DFT results

Q: What does LDA give for a two-dimensional crystal of ZrVP2Cl2 (on the lattice of ZrVAs2Cl2) (remark: doubtful)?
A: The work function is 5.16 eV.

Task: estimate the WC result for a two-dimensional crystal of Mo2ReS3Se3 (remark: doubtful).
Answer: work function 4.06 eV

Task: estimate the PBE result for a two-dimensional crystal of molybdenum ditelluride (+1.5% uniaxial strain along a shortest lattice vector).
Answer: work function 4.59 eV

Q: What does PBE+D3(BJ) give for a sheet of In6SSe2Te6 (on the lattice of Sb6SSe2Te6) (remark: doubtful)?
A: The work function is 5.34 eV.